a free-standing (101) film of 6 cation layers cut from tetragonal (P42/nmc) HfO2, indexed on a 3.6 × 3.6 × 5.2 Å cell, with 2 H2O taken up on each face, doped with 1 Ti for Hf per 45 Å² cell, dopants in the outermost cation layer at the face with the lower vacuum level before doping by LDA on r2SCAN+rVV10 geometries (remark: not checked against measurements; includes the doped film's leaving its phase) => dopant solution energy (rutile TiO2 consumed, monoclinic HfO2 formed) -0.104 eV per Ti
slab model of the tetragonal ZrO2 (101) surface (P42/nmc, free-standing, 6 cation layers), indexed on a 3.6 × 3.6 × 5.2 Å cell, with 2 H2O taken up on each face, doped with 1 Ti for Zr per 45 Å² cell, dopants in the second cation layer by r2SCAN+rVV10 (remark: not checked against measurements) => dopant solution energy (rutile TiO2 consumed, monoclinic ZrO2 formed) 0.192 eV per Ti
slab model of the tetragonal Hf0.5Zr0.5O2 (101) surface (P42/nmc, free-standing, 6 cation layers), indexed on a 3.6 × 3.6 × 5.2 Å cell, Hf and Zr in alternate planes, with 2 H2O taken up on each face, doped with 1 Ti for Hf per 45 Å² cell, dopants in the second cation layer at the face with the higher vacuum level before doping by r2SCAN+rVV10 (remark: not checked against measurements) => dopant solution energy (rutile TiO2 consumed, monoclinic HfO2 formed) 0.006 eV per Ti